Simulation summary

Task: estimate the DFT-PBEsol result for a (010) slab of Pd3Ge in #62 (11.6 Å film).
Answer: specific surface energy 1.86 J m-2

Task: estimate the DFT-PBEsol result for La3Ir7Pd2 in #12.
Answer: electronic DOS in a window of about ±0.4 eV centered on the Fermi energy 0.827 states/eV per atom

Q: What does DFT-r2SCAN give for the (110) surface of SrCa2Zn3 in P4/mmm (5.2 Å film)?
A: The calculated band gap is 0.00 eV.

Q: What does DFT-HSE06 give for a (110) slab of Y2AuP2O in #12 (3.8 Å film)?
A: The E_vac − E_VBM is 5.72 eV.

Q: What does DFT (LDA) give for indium at the aluminum position (InAl) in cubic Laves phase LaAl2 in #227 (1 in 16) (remark: doubtful: it includes the strain energy of another functional's geometry)?
A: The substitution energy is 0.01 eV.

Task: estimate the DFT-HSE06 result for a (11-20) slab of GaAl3As3Sb in #156 (6.1 Å film).
Answer: conduction band minimum below the vacuum level 4.33 eV

Q: What does DFT-r2SCAN give for a 2D slab of NbWS2Te2 (remark: doubtful)?
A: The work function is 5.07 eV.

Task: estimate the sX-LDA result for the (10-11) surface of SrAl2Ge2O8 in P-3 (11.9 Å film).
Answer: conduction band minimum below the vacuum level 3.86 eV

Task: estimate the DFT-r2SCAN result for the (010) surface of InAlPSb in P21/m (9.9 Å film).
Answer: electronic DOS in a window of about ±0.2 eV centered on the Fermi energy 0.297 states/eV per atom

Task: estimate the HISS result for gallium at the germanium position (GaGe) in La4Ge2As in #122 (1 in 8).
Answer: electronic DOS in a window of about ±0.4 eV centered on the Fermi energy 0.592 states/eV per atom

Q: What does HISS give for As substituting for Si (site 2 of 3) in Sr2Pd3ZnSi4 in P-4m2 (25% As)?
A: The electronic DOS in a window of about ±0.4 eV centered on the Fermi energy is 0.321 states/eV per atom.

Q: What does LDA+U give for a (11-20) slab of LiCrSe2 in #164 (10.9 Å film)?
A: The largest on-site spin moment is 3.434 μB.

Task: estimate the MACE-MPA-0 (machine-learned potential) result for Br substituting for I in AuI in Fddd (1 in 16) (remark: doubtful: it includes the strain energy of another functional's geometry).
Answer: substitution energy -0.10 eV

Q: What does r2SCAN+rVV10 give for neutral antisite aluminum on the cobalt sublattice (AlCo) (site 2 of 2) in TaCo6Al in #187 (24-atom cell, from the pure elements) (remark: doubtful: it includes the strain energy of another functional's geometry)?
A: The formation energy is -0.75 eV.

Task: estimate the DFT-PBEsol result for CaLaZnIn in F-43m.
Answer: bulk elastic modulus 47 GPa

Q: What does TASK give for Ga4TeS3 in Cm?
A: The average electron effective mass is 0.41 m0.